Computed values

Compound & Space group & System & Theory & Remark & Result \\
\hline
FeSi-type OsSi & #198 & ε_biax = -2% in the (111) plane & MACE-MPA-0 (machine-learned potential) & without LO-TO splitting & highest zone-center phonon 435 cm-1 \\
sphalerite (ZnS) & - & ε_biax = +1% in the (001) plane & Stillinger-Weber (force field) & - & energy relative to the unstrained cell 1.015 meV/atom; mean in-plane stress, positive in tension 0.813 GPa \\
Mo₆SnS₈ & #148 & - & PET-OMat-S (machine-learned potential) & - & formation energy -0.67 eV/atom \\
Pb₂SSe & #59 & - & DFT-PBEsol & doubtful & hole mass (harmonic mean over directions) 0.113 m_e \\